First-principles data

[DFT-r2SCAN] monoclinic LiTcO4 (lithium pertechnetate) [P21/c]: shear modulus = 15 GPa, Young's modulus = 37 GPa
[DFT-r2SCAN] WRe3C2 [P-6m2]: shear modulus = 273.3 GPa, Young's modulus = 671 GPa
[DFT-r2SCAN] Zr12Ti3CrRu8O4 [R-3m]: shear modulus = 83 GPa, Young's modulus = 219 GPa
[DFT-r2SCAN] Zn3PoO6 [R3]: shear modulus = 48 GPa, Young's modulus = 131 GPa
[DFT-r2SCAN] tetragonal MnAl3 [P42/mnm]: shear modulus = 70 GPa, Young's modulus = 168 GPa
[r²SCAN+U] Cr4O7 [P-1]: shear modulus = 114 GPa, Young's modulus = 290 GPa
[r²SCAN+rVV10] orthorhombic GeSeS [I212121]: shear modulus = 16 GPa, Young's modulus = 39 GPa
[DFT-r2SCAN] hexagonal Co3Rh5 [P-6m2]: shear modulus = 119 GPa, Young's modulus = 307 GPa